DFT results

1. near-interface O vacancy in a-SiO2/β-Ga2O3(-201), β-Ga2O3 side of interface 1, 3.7 Å deep, site bound to 3 Ga atoms: r2SCAN meta-GGA (remark: one site in one model; shallow levels aren't counted; a nearby site is lower; a lower state of another sort isn't counted) stable charge with the Fermi level at the VBM of β-Ga2O3 2 e, stable charge with the Fermi level at the CBM of β-Ga2O3 0.00 e
2. 3C-SiC in F-43m, Mn on Si's site, net spin 3 μB at charge 0 and 4 μB at charge -1: DD-r2SCAN + one-dimensional multiphonon theory with HSE06 coupling (remark: from an extrapolated curve; other routes probably dominate; such values missed their lab check badly, and real capture can be far faster) direct multiphonon capture cross-section at 300 K (hole capture at charge -1) 2.3e-22 cm²
3. N vacancy near the Si3N4/GaN interface, polar faces of GaN, a-Si3N4/GaN(0001) Ga-face, interface 1, 1.2 Å into the a-Si3N4: HISS (remark: one site in one model; a metastable level in HSE06; the glass itself may hold the carrier; the same calculation in HSE06 missed its lab check) transition level above valence band of GaN (+2/+1) 0.92 eV
4. reaction Ni(Me-amd)2* → Ni(CH3NC(CH3)NCH2)(Me-amd)* + H* on Ni(111), Me-amd: N,N'-dimethylacetamidinate: harmonic transition-state theory on RPBE//rev-vdW-DF2 (remark: the reactant is unbound in this method, so this means little) log10 of the forward rate constant in s⁻¹ (200 °C) 6.5, log10 of the forward rate constant in s⁻¹ (300 °C) 7.7, log10 of the forward rate constant in s⁻¹ (400 °C) 8.5
5. α-cristobalite SiO2(101) surface with 4.9 F atoms per nm², C atom (in C2H6N; bonded to 3 H and N; one of 2 alike) of reacted Zr(NMe2)4 (split into C6H18FN3Zr (with F from the slab, on O and Si) and C2H6N (on Si)), 0.61 nm⁻² coverage: HSE06 ΔSCF on r2SCAN+rVV10 geometries (remark: not checked against measurements; other products may be lower) core-level C 1s binding-energy shift (relative to C bonded to 3 H and N in gaseous Zr(NMe2)4, a mean over 8 such atoms) 0.92 eV
6. antipolar orthorhombic (Pbca) Hf0.25Zr0.75O2 with Ca on 6.25% of the cation sites and compensating vacancies on 3.12% of the O sites, stress-free, one quasi-random Zr23Hf7Ca2O62 cell: r2SCAN+rVV10 volume per cation site 33.82 Å³
7. amorphous Ga-Zn oxide (Ga:Zn = 1:5), Zn atom (neighbours O at 1.94, 1.96 and 2.02 Å; nearest metal Zn at 2.54 Å; 2.83 Å from the defect) at an O vacancy holding one H (charge 0; as H on metal; the missing O was bonded to 2 Ga and 1 Zn; nearest metals Ga at 1.9 Å, Ga at 2.1 Å, Zn at 2.5 Å, Zn at 2.8 Å and Zn at 2.8 Å): r2SCAN meta-GGA (remark: not checked against measurements; a learned potential made the glass; it may ionize in a larger cell; the isotropic part lacks core polarization; this form is never the stable one in HSE06) isotropic ⁶⁷Zn hyperfine coupling 186 MHz, principal ⁶⁷Zn hyperfine value (smallest in size) 172 MHz, principal ⁶⁷Zn hyperfine value (middle in size) 179 MHz, principal ⁶⁷Zn hyperfine value (largest in size) 207 MHz
8. rhombohedral lanthanum aluminum oxide, La vacancy (VLa), N↑ − N↓ equivalent to 3 μB at q = 0 and 2 μB at q = -1: HISS (remark: the spin is unsure; from an extrapolated curve; such barriers missed their lab check, and real ones can be far lower) classical capture barrier from the configuration-coordinate curves (electron capture at charge 0) 2.15 eV, Marcus capture barrier (electron capture at charge 0) 2.40 eV, classical capture barrier from the configuration-coordinate curves (hole capture at charge -1) 0.02 eV, Marcus capture barrier (hole capture at charge -1) 0.03 eV
9. diamond cubic elemental silicon, Pt-Se pair (PtSi–SeSi), charge 0, spin 1, about C3v symmetry, nucleus: Se with 3 Si at 2.42 Å and 1 Pt at 2.50 Å, part of the defect, 2.5 Å from the atom with the most spin: HSE06 hybrid DFT (remark: the ground state is unsure; sensitive to the k-mesh; rough, as it's sensitive to the k-mesh; the isotropic part lacks core polarization; in a test radical the isotropic part was over 25% off the all-electron value) isotropic ⁷⁷Se hyperfine coupling a -33.3 MHz, axial ⁷⁷Se hyperfine coupling b (A∥ = a + 2b) -2.97 MHz
10. zinc-blende gallium(III) arsenide, O-Si pair (OAs–SiAs), -1 charge state, S = 1/2, symmetry close to C1: r2SCAN on HSE06 geometries (remark: this charge is never the stable one) net spin on all the As atoms 0.31 electrons, net spin on all the Ga atoms 0.60 electrons, net spin on all the O atoms 0.08 electrons, net spin on all the Si atoms 0.01 electrons
11. a-SiO2 on a-InGaZnO4 (model 2), In atom (bonded to 5 O at 2.06 to 2.23 Å; 3.0 Å from the defect's centre; 0.3 Å into the amorphous InGaZnO4 from the interface) at an O vacancy with added 2 H (charge +4; 0.2 Å into the amorphous SiO2 from the interface) in a stack: HSE06 ΔSCF (remark: atoms' shifts narrowly missed their lab check; one small model of the interface; atoms move off their sites; the passivant doesn't stay bonded at the defect) core-level In 3d binding-energy shift (relative to the mean line inside the amorphous InGaZnO4 without the defect) 1.93 eV
12. C-substituted AlN (P63mc, Al-site dopant fraction 2.78%, dopant concentration 1.3×10²¹ cm⁻³), periodic array of neutral dopants, undoped r2SCAN lattice, site symmetry m, no SOC: LAK on r2SCAN geometries (remark: not checked against measurements) calculated mean energy of the second-lowest minority-spin impurity band in the gap (above the valence band edge) 5.16 eV, calculated bottom of the second-lowest minority-spin impurity band in the gap (above the valence band edge) 5.01 eV, calculated top of the second-lowest minority-spin impurity band in the gap (above the valence band edge) 5.23 eV, filling of the second-lowest minority-spin impurity band in the gap 0.0 %, share on C of the second-lowest minority-spin impurity band in the gap 47 %, share on C's neighbors of the second-lowest minority-spin impurity band in the gap 11 %
13. ruthenium metal in P63/mmc, hexagonal, ordered alloy with Mn on 1 of 16 Ru sites, neutral Ru15Mn supercell, space group P-6m2, uniaxial tension along [0001], all other stress components relaxed: r2SCAN meta-GGA magnetic moment (per 16-atom cell, at 10% tensile strain) 0.69 μB, magnetic moment (per 16-atom cell, at 11.2% tensile strain) 0.53 μB, magnetic moment (per 16-atom cell, at 12.5% tensile strain) 0.25 μB, magnetic moment (per 16-atom cell, at 15% tensile strain) -0.37 μB, magnetic moment (per 16-atom cell, at 17.5% tensile strain) -1.38 μB
14. *Mo(CH3)Cl4 + *H → *MoCl4 + *CH4 on Mo(111): rev-vdW-DF2 (remark: this method missed its lab check; the path may rise further; a lower minimum lies just before the saddle; only an estimate, as no saddle converged; further bonds break past the saddle; the top lies below the separated reactants or products) activation barrier from the separately adsorbed reactants 0.17 eV
15. Si3H8 adsorbed on Co/Si-terminated CoSi(100) precovered with 1.9 (EtCp) per nm², 1.56 nm² cell: rev-vdW-DF2 (remark: it may split as it lands) net Bader charge on the adsorbate -0.11 e, work function change on adsorption 0.14 eV, highest harmonic wavenumber of the adsorbate 2183 cm-1
16. Ta(CH3O)(NH2) adsorbed on the nitrogen-terminated (10-11) face of epsilon-phase TaN: optB88-vdW//rev-vdW-DF2 (remark: the same calculation in rev-vdW-DF2 missed its lab check) formation energy (against Ta(s), CH4(g), H2O(g), NH3(g) and H2(g)) -2.07 eV